Computed values

Formula; Space group; Case; Theory; Remark; Result; lab value
BaCuF4; Cmcm, #63; -; HSE; -; "maximum magnetic moment on an individual atom 0.81 Bohr magnetons; μ_0M_s 0.00 T; energetic preference for ferromagnetism over the lowest-lying alternative ordering -27 meV per magnetic atom"; -
tetragonal BiOI; -; -; HSE06 with spin-orbit coupling; -; "difference between the direct and fundamental band gaps (HSE06+SOC) 0.07 eV; HSE06 energy gap without minus with spin-orbit interaction 0.44 eV"; -
Ti2Be3Si; P6_3/mmc, #194; -; r²SCAN; -; "ρ 3.63 g cm⁻³; ΔE vs. competing phases 32 meV atom⁻¹; DOS at EF 0.47 per eV per atom"; -
CaLa2Al; Cmcm, #63; -; r²SCAN; -; magnetic moment 0.07 Bohr magnetons per atom; -
CsNa2VO4; I-42m, #121; -; r²SCAN; -; formation energy from the elements -2.33 eV per atom; -
TaSBr3; P-1, #2; -; r²SCAN+rVV10; -; "ρ 5.22 g cm⁻³; ΔE vs. competing phases 1 meV atom⁻¹; atomisation energy per atom 4.23 eV per atom"; -
IrTe6Br3; R-3c, #167; -; GGA-PBE; -; "ρ 5.65 g cm⁻³; ΔE vs. competing phases -41 meV atom⁻¹; atomisation energy per atom 2.89 eV per atom"; -
AsTeS; Pba2, #32; -; r²SCAN+D4; -; mean atomic volume 31.5 Å3/atom; -
SrCaI4; P2/m; -; r²SCAN+rVV10; -; magnetic moment 0.00 Bohr magnetons per atom; -
Ba2NiOsO6; Fm-3m, #225; -; r²SCAN; -; "ρ 7.93 g cm⁻³; ΔE vs. competing phases -16 meV atom⁻¹; atomisation energy per atom 5.45 eV per atom; DOS at EF 0.62 per eV per atom"; -
YbZnPb; P6_3mc, #186; -; r²SCAN; -; calculated VBM–CBM gap 0.00 eV; -
Sc4ZrSi5; Cmcm, #63; -; GGA-PBE; -; magnetic moment 0.00 Bohr magnetons per atom; -
TlV5Se8; Cm, #8; -; r²SCAN; -; "ρ 6.08 g cm⁻³; ΔE vs. competing phases 4 meV atom⁻¹; atomisation energy per atom 4.21 eV per atom"; -
WCrB4; P6/mmm, #191; -; r²SCAN; -; "maximum magnetic moment on an individual atom 2.34 Bohr magnetons; μ_0M_s 0.00 T; absolute DOS spin polarization at EF 0.0 %; energetic preference for ferromagnetism over the lowest-lying alternative ordering -33.3 meV per magnetic atom"; -
chalcopyrite BeSiAs2; I-42d; -; r²SCANh; -; magnetic moment 0.00 Bohr magnetons per atom; -
CsKV2F6; P6_3/mmc, #194; -; r²SCAN+U; -; energetic preference for ferromagnetism over the lowest-lying alternative ordering -72.1 meV per magnetic atom; -
Tm2TeS2; Immm, #71; -; GGA-PBEsol; 4f levels left out; calculated VBM–CBM gap 1.58 eV; -
Ta3Co2Si3; Cmcm; -; r²SCAN; -; mean atomic volume 13.6 Å3/atom; -
CuZnO2; P-4m2, #115; -; r²SCAN; -; magnetic moment 0.25 Bohr magnetons per atom; -
Li3PS4; P-43m, #215; -; r²SCAN; -; bulk modulus B 12 GPa; -
Rb7V2F11; Cmmm; -; r²SCAN+U; -; "ρ 3.88 g cm⁻³; ΔE vs. competing phases 57 meV atom⁻¹"; -
cubic NaMgF3; -; -; AFQMC on cohesion (against r²SCAN); -; AFQMC correction to the cohesive energy 0.04 eV per atom; -
Ba3MnO4; P-1, #2; -; r²SCAN+U; -; "ρ 5.84 g cm⁻³; ΔE vs. competing phases 54 meV atom⁻¹"; -
CaBe2GeSi; I4mm, #107; spin-paired calculation; r²SCAN; -; "ρ 3.40 g cm⁻³; atomisation energy per atom 3.92 eV per atom; DOS at EF 0.20 per eV per atom"; -
La2HgO4; C2/m; -; HSE; -; calculated lowest direct bandgap 3.99 eV; -
ScAl(OH)6; R3; -; DD-r²SCANH; -; difference between the lowest direct and fundamental band gaps (E_dir − Eg) in DD-r2SCANH 0.03 eV; -
Cu2Ti2O5; C2/m, #12; -; r²SCAN; -; electronic part of the relative permittivity at the r²SCAN level 6.95; -
LiTa3B6; P-1; -; GGA-PBE; -; magnetic moment 0.00 Bohr magnetons per atom; -
K2AuAs; P3121; -; r²SCAN; -; magnetic moment 0.00 Bohr magnetons per atom; -
SiO2; P2_1/c, #14; -; GGA-PBE; -; "ρ 4.19 g cm⁻³; ΔE vs. competing phases 243 meV atom⁻¹; atomisation energy per atom 6.14 eV per atom"; "SiO2 (phase not stated): cohesive energy = 445.8 kcal/mol (atomization energy per formula unit); SiO2 (α tridymite, C2/c): density = 2270 kg/m³, or 2.27 g/cm³"
MgSb2Br2; R-3m, #166; -; r²SCAN+rVV10; -; formation energy from the elements -0.97 eV per atom; -
Fe7Ge; Fm-3m; -; r²SCAN; -; "ρ 7.90 g cm⁻³; ΔE vs. competing phases 82 meV atom⁻¹; atomisation energy per atom 4.54 eV per atom; DOS at EF 0.64 per eV per atom"; -